* ordered Ga0.625Al0.375P (Cm), V(Ga)[0] defect (site 1 of 5), pure-element reservoirs, 32-atom supercell: r2SCAN meta-GGA ΔEf 4.69 eV